Computed values

Task: estimate the r2SCAN meta-GGA result for TiIrSi (Pnma) (r2SCAN structure, axes b < a < c).
Answer: ρ₀λ product along a (constant mean free path approximation) 23.0 ×10⁻¹⁶ Ω m², b-axis ρ₀λ figure of merit in the constant-mean-free-path approximation 16.8 ×10⁻¹⁶ Ω m², ρ₀λ product along c (constant mean free path approximation) 14.8 ×10⁻¹⁶ Ω m² and ρλ product (constant mean free path, from the direction-averaged conductivity) 17.6 ×10⁻¹⁶ Ω m²

Q: What does HSE06 hybrid DFT give for KNa2 (P63/mmc) (r2SCAN structure) (remark: a lower, magnetic state may exist)?
A: The ρ₀λ product along a (constant mean free path approximation) is 23.3 ×10⁻¹⁶ Ω m², the ρ₀λ product along c (constant mean free path approximation) is 22.7 ×10⁻¹⁶ Ω m² and the ρλ product (constant mean free path, from the direction-averaged conductivity) is 23.1 ×10⁻¹⁶ Ω m².

Task: estimate the DFT (PBEsol) result for gamma''-Ni3Nb (I4/mmm, tetragonal) (r2SCAN structure).
Answer: ρ₀λ product along a (constant mean free path approximation) 11.7 ×10⁻¹⁶ Ω m², ρ₀λ product along c (constant mean free path approximation) 18.6 ×10⁻¹⁶ Ω m² and ρλ product (constant mean free path, from the direction-averaged conductivity) 13.4 ×10⁻¹⁶ Ω m²

Q: What does DFT (PBEsol) give for orthorhombic Lu7Te (Cmcm, orthorhombic) (r2SCAN structure, axes a < b < c) (remark: a lower, magnetic state may exist)?
A: The ρ₀λ product along a (constant mean free path approximation) is 13.7 ×10⁻¹⁶ Ω m², the b-axis ρ₀λ figure of merit in the constant-mean-free-path approximation is 57.0 ×10⁻¹⁶ Ω m², the ρ₀λ product along c (constant mean free path approximation) is 55.6 ×10⁻¹⁶ Ω m² and the ρλ product (constant mean free path, from the direction-averaged conductivity) is 27.6 ×10⁻¹⁶ Ω m².

Task: estimate the DFT (PBEsol) result for orthorhombic OsTaTe4 (Pmn21, orthorhombic) (r2SCAN structure, axes a < b < c) (remark: without dispersion, so weakly bound layers or chains may lie too far apart).
Answer: ρ₀λ product along a (constant mean free path approximation) 30.5 ×10⁻¹⁶ Ω m², b-axis ρ₀λ figure of merit in the constant-mean-free-path approximation 109 ×10⁻¹⁶ Ω m², ρ₀λ product along c (constant mean free path approximation) 241 ×10⁻¹⁶ Ω m² and ρλ product (constant mean free path, from the direction-averaged conductivity) 65.1 ×10⁻¹⁶ Ω m²

Task: estimate the r2SCAN meta-GGA result for cubic Zn3Ni2Si (Fd-3m, cubic) (r2SCAN structure).
Answer: ρ₀λ figure of merit in the constant-mean-free-path approximation 12.8 ×10⁻¹⁶ Ω m²

Q: What does DFT (PBEsol) give for tetragonal Cu2YGe2 (I4/mmm, tetragonal) (r2SCAN structure)?
A: The ρ₀λ product along a (constant mean free path approximation) is 17.9 ×10⁻¹⁶ Ω m², the ρ₀λ product along c (constant mean free path approximation) is 15.2 ×10⁻¹⁶ Ω m² and the ρλ product (constant mean free path, from the direction-averaged conductivity) is 16.9 ×10⁻¹⁶ Ω m².

Q: What does HSE06 hybrid DFT give for orthorhombic PbZn5La2 (Cmcm, orthorhombic) (r2SCAN structure, axes a < c < b)?
A: The ρ₀λ product along a (constant mean free path approximation) is 17.1 ×10⁻¹⁶ Ω m², the b-axis ρ₀λ figure of merit in the constant-mean-free-path approximation is 54.8 ×10⁻¹⁶ Ω m², the ρ₀λ product along c (constant mean free path approximation) is 29.1 ×10⁻¹⁶ Ω m² and the ρλ product (constant mean free path, from the direction-averaged conductivity) is 27.0 ×10⁻¹⁶ Ω m².

Task: estimate the LAK result for TiNiAs (Pnma) (r2SCAN structure, axes b < a < c).
Answer: ρ₀λ product along a (constant mean free path approximation) 15.6 ×10⁻¹⁶ Ω m², b-axis ρ₀λ figure of merit in the constant-mean-free-path approximation 28.5 ×10⁻¹⁶ Ω m², ρ₀λ product along c (constant mean free path approximation) 23.6 ×10⁻¹⁶ Ω m² and ρλ product (constant mean free path, from the direction-averaged conductivity) 21.2 ×10⁻¹⁶ Ω m²

Q: What does LAK give for hexagonal Ir3Lu5 (P63/mcm, hexagonal) (r2SCAN structure)?
A: The ρ₀λ product along a (constant mean free path approximation) is 29.5 ×10⁻¹⁶ Ω m², the ρ₀λ product along c (constant mean free path approximation) is 28.6 ×10⁻¹⁶ Ω m² and the ρλ product (constant mean free path, from the direction-averaged conductivity) is 29.2 ×10⁻¹⁶ Ω m².

Task: estimate the r2SCAN + SOC result for MgZn2-type Na2Cs (r2SCAN structure).
Answer: ρ₀λ product along a (constant mean free path approximation) 34.4 ×10⁻¹⁶ Ω m², ρ₀λ product along c (constant mean free path approximation) 42.9 ×10⁻¹⁶ Ω m² and ρλ product (constant mean free path, from the direction-averaged conductivity) 36.8 ×10⁻¹⁶ Ω m²

Q: What does DFT (PBEsol) give for CsCl-type LuHg (Pm-3m) (r2SCAN structure)?
A: The ρ₀λ figure of merit in the constant-mean-free-path approximation is 12.0 ×10⁻¹⁶ Ω m².

Task: estimate the LAK result for cubic PdAsSe (P213, cubic) (r2SCAN structure).
Answer: ρ₀λ figure of merit in the constant-mean-free-path approximation 18.7 ×10⁻¹⁶ Ω m²

Task: estimate the DFT (PBEsol) result for hexagonal AuLaSb (P63/mmc, hexagonal) (r2SCAN structure) (remark: without dispersion, so weakly bound layers or chains may lie too far apart; its Fermi surface is small, so slight doping could change this greatly).
Answer: ρ₀λ product along a (constant mean free path approximation) 227 ×10⁻¹⁶ Ω m², ρ₀λ product along c (constant mean free path approximation) 526 ×10⁻¹⁶ Ω m² and ρλ product (constant mean free path, from the direction-averaged conductivity) 280 ×10⁻¹⁶ Ω m²

Q: What does DFT (PBEsol) give for Ni2ZrAl (Fm-3m) (r2SCAN structure) (remark: the lattice has imaginary phonons at 295 K in one or more functionals)?
A: The ρ₀λ figure of merit in the constant-mean-free-path approximation is 9.42 ×10⁻¹⁶ Ω m².

Q: What does HSE06 hybrid DFT give for Chevrel-phase Mo6SnS8 (r2SCAN structure)?
A: The ρ₀λ product along a (constant mean free path approximation) is 40.0 ×10⁻¹⁶ Ω m², the ρ₀λ product along c (constant mean free path approximation) is 29.1 ×10⁻¹⁶ Ω m² and the ρλ product (constant mean free path, from the direction-averaged conductivity) is 35.6 ×10⁻¹⁶ Ω m².

Q: What does r2SCAN meta-GGA give for hexagonal AuLuSi (P-6m2, hexagonal) (r2SCAN structure)?
A: The ρ₀λ product along a (constant mean free path approximation) is 65.4 ×10⁻¹⁶ Ω m², the ρ₀λ product along c (constant mean free path approximation) is 74.2 ×10⁻¹⁶ Ω m² and the ρλ product (constant mean free path, from the direction-averaged conductivity) is 68.1 ×10⁻¹⁶ Ω m².

Task: estimate the HSE06 hybrid DFT result for orthorhombic BiZr (Cmcm, orthorhombic) (r2SCAN structure, axes a < b < c).
Answer: ρ₀λ product along a (constant mean free path approximation) 31.4 ×10⁻¹⁶ Ω m², b-axis ρ₀λ figure of merit in the constant-mean-free-path approximation 41.4 ×10⁻¹⁶ Ω m², ρ₀λ product along c (constant mean free path approximation) 24.9 ×10⁻¹⁶ Ω m² and ρλ product (constant mean free path, from the direction-averaged conductivity) 31.2 ×10⁻¹⁶ Ω m²

Task: estimate the DFT (PBEsol) result for orthorhombic InCa2N (Cmcm, orthorhombic) (r2SCAN structure, axes a < c < b).
Answer: ρ₀λ product along a (constant mean free path approximation) 16.4 ×10⁻¹⁶ Ω m², b-axis ρ₀λ figure of merit in the constant-mean-free-path approximation 437 ×10⁻¹⁶ Ω m², ρ₀λ product along c (constant mean free path approximation) 30.9 ×10⁻¹⁶ Ω m² and ρλ product (constant mean free path, from the direction-averaged conductivity) 31.3 ×10⁻¹⁶ Ω m²

Q: What does HSE06 hybrid DFT give for C15 Ni2Y (r2SCAN structure)?
A: The ρ₀λ figure of merit in the constant-mean-free-path approximation is 19.0 ×10⁻¹⁶ Ω m².

Task: estimate the r2SCAN + SOC result for orthorhombic Ga8Ag3Y3 (Immm, orthorhombic) (r2SCAN structure, axes a < b < c).
Answer: ρ₀λ product along a (constant mean free path approximation) 27.9 ×10⁻¹⁶ Ω m², b-axis ρ₀λ figure of merit in the constant-mean-free-path approximation 48.8 ×10⁻¹⁶ Ω m², ρ₀λ product along c (constant mean free path approximation) 29.7 ×10⁻¹⁶ Ω m² and ρλ product (constant mean free path, from the direction-averaged conductivity) 33.3 ×10⁻¹⁶ Ω m²

Task: estimate the r2SCAN meta-GGA result for cubic In2IrLi (Fm-3m, cubic) (r2SCAN structure).
Answer: ρ₀λ figure of merit in the constant-mean-free-path approximation 9.75 ×10⁻¹⁶ Ω m²

Q: What does LAK give for monoclinic Mo6AgTe6 (C2/m, monoclinic) (r2SCAN structure, axes b < c < a) (remark: without dispersion, so weakly bound layers or chains may lie too far apart)?
A: The ρλ product (constant mean free path, from the direction-averaged conductivity) is 69.9 ×10⁻¹⁶ Ω m².

Task: estimate the DFT (PBEsol) result for L12 SnNi3 (r2SCAN structure).
Answer: ρ₀λ figure of merit in the constant-mean-free-path approximation 32.2 ×10⁻¹⁶ Ω m²

Q: What does DFT (PBEsol) give for monoclinic SnLi (P2/m, monoclinic) (r2SCAN structure, axes b < a < c)?
A: The ρλ product (constant mean free path, from the direction-averaged conductivity) is 12.8 ×10⁻¹⁶ Ω m².

Q: What does r2SCAN + SOC give for tetragonal InPd2Lu2 (P4/mbm, tetragonal) (r2SCAN structure)?
A: The ρ₀λ product along a (constant mean free path approximation) is 24.0 ×10⁻¹⁶ Ω m², the ρ₀λ product along c (constant mean free path approximation) is 15.2 ×10⁻¹⁶ Ω m² and the ρλ product (constant mean free path, from the direction-averaged conductivity) is 20.1 ×10⁻¹⁶ Ω m².

Task: estimate the r2SCAN + SOC result for Sr3Ir4Sn4 (I-43m) (r2SCAN structure).
Answer: ρ₀λ figure of merit in the constant-mean-free-path approximation 34.7 ×10⁻¹⁶ Ω m²

Task: estimate the DFT (PBEsol) result for trigonal GaYI (P-3m1, trigonal) (r2SCAN structure) (remark: without dispersion, so weakly bound layers or chains may lie too far apart).
Answer: ρ₀λ product along a (constant mean free path approximation) 60.9 ×10⁻¹⁶ Ω m², ρ₀λ product along c (constant mean free path approximation) 192 ×10⁻¹⁶ Ω m² and ρλ product (constant mean free path, from the direction-averaged conductivity) 78.8 ×10⁻¹⁶ Ω m²

Q: What does HSE06 hybrid DFT give for tetragonal Ga2Pd2La (P4/nmm, tetragonal) (r2SCAN structure) (remark: a lower, magnetic state may exist)?
A: The ρ₀λ product along a (constant mean free path approximation) is 9.67 ×10⁻¹⁶ Ω m², the ρ₀λ product along c (constant mean free path approximation) is 35.8 ×10⁻¹⁶ Ω m² and the ρλ product (constant mean free path, from the direction-averaged conductivity) is 12.8 ×10⁻¹⁶ Ω m².

Task: estimate the RPBE result for Ta2Si (I4/mcm) (remark: not checked against measurements).
Answer: ρ₀λ product along a (constant mean free path approximation) 18.5 ×10⁻¹⁶ Ω m², ρ₀λ product along c (constant mean free path approximation) 14.5 ×10⁻¹⁶ Ω m² and product of bulk resistivity and electron mean free path, averaged over current directions, with constant mean free path 17.0 ×10⁻¹⁶ Ω m²

Task: estimate the DFT (PBEsol) result for trigonal In3Ni2 (P-3m1, trigonal) (r2SCAN structure).
Answer: ρ₀λ product along a (constant mean free path approximation) 12.6 ×10⁻¹⁶ Ω m², ρ₀λ product along c (constant mean free path approximation) 19.1 ×10⁻¹⁶ Ω m² and ρλ product (constant mean free path, from the direction-averaged conductivity) 14.2 ×10⁻¹⁶ Ω m²

Task: estimate the LAK result for hexagonal Zn2Ta (P63/mmc, hexagonal) (r2SCAN structure).
Answer: ρ₀λ product along a (constant mean free path approximation) 30.6 ×10⁻¹⁶ Ω m², ρ₀λ product along c (constant mean free path approximation) 20.5 ×10⁻¹⁶ Ω m² and ρλ product (constant mean free path, from the direction-averaged conductivity) 26.3 ×10⁻¹⁶ Ω m²